Computed values

## orthorhombic intermetallic ScMg2Pd2Ga in Pmc21
DFT (r2SCAN) results
electrons per atom (filled shells, Sc 3d): 1.8
band centre from the Fermi level (filled shells, Sc 3d): -2.23 eV
electrons per atom (filled shells, Pd 4d): 9.4
band centre from the Fermi level (filled shells, Pd 4d): -3.66 eV
electrons per atom (filled shells, Ga 4s): 1.4
band centre from the Fermi level (filled shells, Ga 4s): -6.69 eV

## rhombohedral intermetallic ZnSn2Bi in R3m
r²SCAN+rVV10 results
interband ε2 (3 eV): 12
interband ε2 (5 eV): 3.3

## rhombohedral DyAl3(BO3)4 (dysprosium aluminoborate) in R32
DFT (r2SCAN) results
remark: 4f levels left out
gap slope with pressure: 12.2 meV/GPa
theoretical gap slope with log volume: -2.41 eV
theoretical least direct gap slope with log volume: -2.32 eV
hydrostatic bulk modulus: 198 GPa

## Ru2Zn6Ga in C2/m
DFT (r2SCAN) results
electrons per atom (filled shells, Ga 4p): 2.7
band centre from the Fermi level (filled shells, Ga 4p): -4.47 eV

## tetragonal nickel indium phosphide (Ni7InP2) in I4/mmm
DFT (r2SCAN) results
permittivity at 633 nm (ε1): -6.2
permittivity at 633 nm (ε2): 18

## Y4Ag3Au2 in P-3m1
DFT (r2SCAN) results
mean Bader charge (Y): 1.62 e
mean Bader charge (Ag): -0.95 e
mean Bader charge (Au): -1.83 e

## monoclinic SrGe2F6 in C2/m
r²SCAN+rVV10 results
elastic constant (C44): 24.5 GPa
elastic constant (C55): 20.4 GPa
elastic constant (C66): 14.7 GPa
elastic constant (C15): -12.2 GPa
elastic constant (C25): -9.6 GPa
elastic constant (C35): 1.9 GPa

## Sr2Au2In3 in C2/m
DFT (r2SCAN) results
mean Bader charge (Sr): 1.36 e
mean Bader charge (Au): -1.26 e
mean Bader charge (In): -0.07 e

## delta-GeS2 in I41/acd
r²SCAN+rVV10 results
electron density of states mass: 1.1 m_e
effective density of conduction states at 300 K: 2.7e+19 per cm³
distance to the next conduction band: 0.10 eV
hole mass: 3.0 m_e
hole density of states mass: 4.8 m_e
effective density of valence states at 300 K: 2.6e+20 per cm³

## monoclinic barium magnesium fluoride (BaMgF6) in C2/m
DFT (r2SCAN) results
mean Bader basin volume (Ba): 23.2 Å³
mean Bader basin volume (Mg): 4.5 Å³
mean Bader basin volume (F): 14.8 Å³

## monoclinic K2ZrF6 (dipotassium hexafluorozirconate) in C2/c
DFT (r2SCAN) results
electrons per atom (filled shells, K 3p): 6.0
band centre from the valence band top (filled shells, K 3p): -9.45 eV
electrons per atom (filled shells, Zr 4d): 1.5
band centre from the valence band top (filled shells, Zr 4d): -2.90 eV
electrons per atom (filled shells, F 2p): 5.6
band centre from the valence band top (filled shells, F 2p): -1.54 eV

## tetragonal intermetallic MoAuAl2 in P4/mmm
DFT (r2SCAN) results
reflectance (450 nm): 42 %
reflectance (550 nm): 46 %
reflectance (633 nm): 48 %
reflectance (650 nm): 48 %